Computed values

- Au2Pd2V (space group #139): PET-OMat-S (machine-learned potential) volume 16 Å^3/atom
- GaLiSTe (space group #9): HSE06 computed bandgap energy 3.0 eV
- AlRu2Sc3(110) surface (space group #123), t_film = 9.1 Å: SOGGA (remark: doubtful: it includes the strain energy of another functional's geometry) specific surface energy 2.0 J/m²
- Y3MgZnGa (space group Cm): PBEsol volume 23 Å^3/atom
- PtSnO4 (space group #12), sheet, number of layers: 2: r2SCAN+rVV10 ionization potential 7.6 eV
- Fe2BaSi2(101) surface (space group #139), t_film = 3.8 Å: PBEsol work function φ 4.6 eV
- AlGaS2I2 (space group Pc): HSE06+D3(BJ) compression modulus 22 GPa
- Al3In2PAs4 (space group #160), V_As^0 (next to 4 In), supercell size: 40 atoms: PBEsol (remark: doubtful: the moment doesn't fit the electron count, so bands are partly filled on this k-mesh) net μ_spin per cell 0.555 μB, maximum spin magnetic moment on a single atom 0.047 μB
- YInO3 (space group Pnma), (100) surface, 11.6 Å film: PBEsol specific surface energy 1.3 J/m²
- AuCaSrN (space group #11), Ba_Ca, site fraction 1/8: r2SCAN computed highest occupied to lowest unoccupied eigenvalue gap 0.000 eV
- Ni3Pt4WMo (space group #8): rMS-RPBEl (remark: doubtful: it includes the strain energy of another functional's geometry) mixing energy relative to W2Pt4Ni3 and Mo2Pt4Ni3 in the C2/m structure -0.306 meV per atom
- Ba2Pd4Sn3Bi (space group C222), Sb substituting for Sn (5-fold site), 1 in 9: PBEsol substitution energy E_sub -0.3 eV
- Hg4SeTe3 (space group #31), P_Se, site fraction 1/4: LDA (remark: doubtful: it includes the strain energy of another functional's geometry) substitution energy E_sub 0.9 eV
- Ti4MgN5(010) surface (space group #71), t_film = 8.4 Å: r2SCAN specific surface energy 1.3 J/m²
- NiFeHfSi2 (space group #119), Sb_Si, site fraction 1/10: SG4 density of electronic states g(E) within roughly 0.4 eV on either side of the Fermi level 0.654 states/eV per atom
- PbNiNa2O4 (space group #10): optB86b-vdW (remark: doubtful: it includes the strain energy of another functional's geometry) heat of formation -1.3 eV/atom
- D03 AlCu3, Pd_Al, 25% Pd doping: SCAN density of electronic states g(E) within roughly 0.4 eV on either side of the Fermi level 0.298 states/eV per atom
- Al2Y6N(111) surface (space group #225), t_film = 16.4 Å: r2SCAN computed bandgap energy 0.0 eV
- SnNbTe3Se (space group #6): rVV10 density of electronic states g(E) within roughly 0.4 eV on either side of the Fermi level 0.530 states/eV per atom, G_VRH 14.76 GPa, E_VRH 37.62 GPa, Poisson's ratio from the Hill-averaged bulk and shear moduli 0.274
- Sc4Hf3ZrIr4Co4 (space group P-43m): r2SCAN (remark: doubtful: it includes the strain energy of another functional's geometry) mixing energy relative to ScHfIrCo and ScZrIrCo in the F-43m structure 97.68 meV per atom
- CoAu5In4 (space group Cm), (010) surface, 4.4 Å film: HSE06 (remark: doubtful: it includes the strain energy of another functional's geometry) specific surface energy 0.8 J/m²
- IrCeGe3(100) surface (space group #107), t_film = 4.4 Å: PBEsol+SOC work function φ 4.5 eV
- Zn4Ni2Sc5Y (space group #12): MACE-MPA-0 (machine-learned potential) polycrystalline shear wave velocity 2.767 km/s, θ_D^el 347.6 K
- Ge3Si(010) surface (space group #25), 19.5 Å film with H-terminated surfaces: r2SCAN ionization potential 4.3 eV